According to r2SCAN+rVV10, the band of the bend of OH bonded to Hf and Si (the higher in wavenumber of 2 such; one mode per cell) at the reacting site after the step Hf-O-H* + InMe3 → Hf-O-InMe2* + CH4 (earlier: HfCl4 binds at O-H and loses Cl as HCl, then H2O replaces the grafted group's Cl with OH, releasing HCl (three times)) on α-cristobalite SiO2(101) with 4.9 single silanols per nm² (1.6 nm² cell) (remark: the product may have lower forms) has a portion of the band attributable to the stated motion of 73 %. According to r2SCAN+rVV10, the band of the bend of CH bonded to three Si (mixed with the scissor of AsH2 bonded to Si; 3 modes per cell) at the reacting site after the step AsH3(g) → AsH2* + H* (at the two atoms of one dimer (bare Si and bare C)) on bare Si(001)-2×1 (supercell cross-section 2.4 nm²) (remark: the product may have lower forms) has a portion of the band attributable to the stated motion of 68 %.